DFT results

| Formula | Space group | Case | Theory | Remark | Result |
|---|---|---|---|---|---|
| orthorhombic InBi$_2$S$_4$ | No. 55 | - | r2SCAN+rVV10 | - | DOS(E$_F$) (with SOC) 0.48 per eV per atom |
| Li3Sc(BO3)2 | P21/c | - | DFT-r2SCAN | - | Fröhlich polaron coupling constant for holes 6.26; mean energy of the longitudinal polar phonons 82 meV |
| wurtzite BeS | P63mc | holes | r2SCAN+SOC | - | S (300 K, doping 1e+19 cm⁻³) 329 μV K⁻¹; S (300 K, doping 1e+20 cm⁻³) 163 μV K⁻¹; S (300 K, doping 1e+21 cm⁻³) 54 μV K⁻¹ |
| monoclinic ordered Bi$_2$Te$_{1.5}$Se$_{1.5}$ | No. 8 | T = 300 K | r2SCAN+rVV10 | - | median speed of heat-carrying phonons along the highest-κ direction 1.2 km s⁻¹; median relaxation time of heat-carrying phonons along the highest-κ direction 24 ps |
| Cs2TiGe3O9 | P63/m | - | DFT-r2SCAN | - | u$_{rms}$ of Cs along c at 298 K 0.111 Å; √⟨u_⊥c²⟩ of Cs at 298 K 0.118 Å; u$_{rms}$ of Ti along c at 298 K 0.065 Å; √⟨u_⊥c²⟩ of Ti at 298 K 0.076 Å; u$_{rms}$ of Ge along c at 298 K 0.074 Å; √⟨u_⊥c²⟩ of Ge at 298 K 0.070 Å |
| tetragonal WGe$_2$ | No. 139 | holes | HSE06+SOC | - | largest ratio of power factor to scattering time at 300 K 1.3 ×10¹⁰ W/(m K² s); largest ratio of power factor to scattering time at 600 K 2.9 ×10¹⁰ W/(m K² s); largest ratio of power factor to scattering time at 900 K 2.8 ×10¹⁰ W/(m K² s) |
| γ-FeO$_2$H | No. 36 | T = 600 K | r2SCAN+U+rVV10 | - | phonon frequency below which 50% of the heat is carried for a grain size of 100 nm 111 cm-1; phonon frequency below which 90% of the heat is carried for a grain size of 100 nm 350 cm-1 |
| trigonal HgSb$_2$ | No. 164 | - | DFT-r2SCAN | - | plasma frequency ω$_p$ 5.1 eV; root mean square electron velocity on the Fermi surface 1.00 ×10⁶ m/s; N(E$_F$) for both spins 0.30 per eV per atom; electron-phonon coupling strength 0.78; transport EPC parameter 0.76; energy below which phonons contribute 50% of the transport coupling constant λ$_{tr}$ 5.6 meV |
| monoclinic VSnF$_4$ | No. 15 | - | r2SCAN+U and HSE06 | has imaginary modes | high-frequency dielectric constant 2.98; refractive index n 1.73; birefringence 0.071; reflectance in the transparent region below the gap 0.071; clamped-ion polarisability 8.32 Å³ per formula unit; highest polar longitudinal optical phonon frequency 502 cm-1 |
| chalcopyrite-type FeAgS$_2$ | - | - | DFT-r2SCAN | - | Ag phonon band center 70 cm-1; Fe phonon band center 200 cm-1; S phonon band center 246 cm-1 |
| rhombohedral AlInSr$_3$O$_6$ | No. 167 | - | DFT-r2SCAN | - | high-frequency dielectric constant 3.69; vibrational part of the static dielectric constant 9.14; refractive index n 1.92; birefringence 0.076; reflectance in the transparent region below the gap 0.099; clamped-ion polarisability 16.8 Å³ per formula unit |
| monoclinic BeP$_2$O$_6$ | No. 14 | T = 300 K | DFT-r2SCAN | - | cubic anharmonic force as a percentage of the harmonic force at classical thermal displacements 13; 4ph percentage of the scattering rate of heat-carrying modes 22; percentage of κ$_{lat}$ carried by phonon coherences 15 |
| β-Zn$_3$As$_2$O$_6$ | - | T = 300 K | DFT-r2SCAN | - | lattice heat conductivity 1.7 W/mK; lattice thermal conductivity without isotope scattering 1.7 W/mK; lattice thermal conductivity κ$_L$ for 100 nm grains 1.3 W/mK; lattice thermal diffusivity 0.81 mm²/s; isochoric heat capacity Cv 2.09 MJ/(m³ K); anharmonic phonon linewidth as a percentage of phonon frequency (weighted by heat capacity) 3.0 |
| orthorhombic Ag$_2$GeO$_3$ | No. 36 | - | HSE06+SOC | - | S$_{undoped}$(600 K) -780 μV K⁻¹; S$_{undoped}$(900 K) -544 μV K⁻¹ |
| Na2Mg2RuH8 | Pbam | - | DFT-r2SCAN | - | Na RMS displacement per axis at 298 K 0.141 Å; Mg RMS displacement per axis at 298 K 0.099 Å; Ru RMS displacement per axis at 298 K 0.079 Å; H RMS displacement per axis at 298 K 0.176 Å |
| tetragonal IrBa$_2$O$_4$ | No. 142 | - | DFT-r2SCAN | - | Ba RMS displacement per axis at 0 K 0.036 Å; Ir RMS displacement per axis at 0 K 0.026 Å; O RMS displacement per axis at 0 K 0.063 Å |